DFT results

Ge1 Ti3 [Cmcm, no. 63], (010) surface plane, 9.1 Å film; DFT-HSE06; work function φ: 4.5 eV
Co3 Zn1 [R-3m, no. 166], (11-20) surface plane, 6.3 Å film; HISS; work function φ: 4.3 eV
kotulskite (palladium monotelluride) [P63/mmc, no. 194], (11-20) surface plane, 12.5 Å film; vdW-DF3-opt1; work function φ: 4.9 eV
Ti2V3Si4 [P21/c], (010) surface, 9.6 Å film; DFT-HSE06; work function φ: 3.7 eV
Au1 In2 Pd1 [Fm-3m, no. 225], (110) surface plane, 9.4 Å film; rev-vdW-DF2; work function φ: 4.6 eV
Nb1 Ni4 P2 [P42/mnm, no. 136], (001) surface plane, 8.8 Å film; SOGGA; work function φ: 4.7 eV
Au6 Ba2 Ge3 [P-62m, no. 189], (10-10) surface plane, 13.6 Å film; r2SCAN+SOC; work function φ: 3.1 eV
B1 Nb1 V1 [I4/mmm, no. 139], (001) surface plane, 19.5 Å film; MGGAC; work function φ: 3.7 eV
In2 Mg1 Sr8 [Immm, no. 71], (001) surface plane, 16.1 Å film; optB88-vdW; work function φ: 3.0 eV
Ge3 Mo4 V1 [I4/mcm, no. 140], (101) surface plane, 10.9 Å film; DFT-r2SCAN; work function φ: 4.3 eV
Nb5 Se4 [I4/m, no. 87], (110) surface plane, 7.0 Å film; DFT-r2SCAN; work function φ: 3.6 eV
Mo4 Nb1 W1 [Cmm2, no. 35], (100) surface plane, 4.7 Å film; HISS; work function φ: 3.9 eV